{"formula": "Hf2Ni2Ga", "case": "thin (101)-oriented layer, ca. 12 Å thick, in the ordered crystal's own setting, outermost Ni sites occupied by Pt", "xc": "r2SCAN", "DOS near E_F (about ±0.2 eV) [states/eV per atom]": 0.661}
{"formula": "Ag2FeGeSe4", "sg": "Pmn21", "xc": "HSE06", "calculated widest gap in the density of states around E_F [eV]": 1.168, "calculated energy separation between the highest filled and lowest empty states [eV]": 1.168, "maximum atom-resolved spin moment [Bohr magnetons]": 3.429}
{"formula": "Cr3Co", "sg": "Pm-3n", "case": "V_Cr[0], 32-atom simulation cell", "xc": "PBEsol", "DOS near E_F (about ±0.4 eV) [states/eV per atom]": 1.387, "degree of spin polarisation around E_F [%]": 0.85, "net spin magnetization integrated over the cell [Bohr magnetons]": 8.47, "maximum atom-resolved spin moment [Bohr magnetons]": 0.654}
{"formula": "Sc6GaZn", "sg": "Amm2", "xc": "r2SCAN", "calculated band gap E_g [eV]": 0.00}
{"formula": "CuWS4", "sg": "C2/c", "xc": "HSE06", "calculated band gap E_g [eV]": 0.00}
{"formula": "Cs2OsO2F4(010) surface", "sg": "C2/m", "case": "film thickness 9.5 Å", "xc": "vdW-DF-cx", "CBM depth below vacuum [eV]": 3.76}
{"formula": "MoCoGa", "sg": "I4mm", "case": "Mo_Ga[0], 27-atom supercell, referenced to the pure elements", "xc": "PBEsol", "defect formation energy [eV]": 1.30}
{"formula": "Ca2Pd2TeSeO12", "sg": "C2", "xc": "PBEsol", "formation energy from the elements [eV atom⁻¹]": -1.36}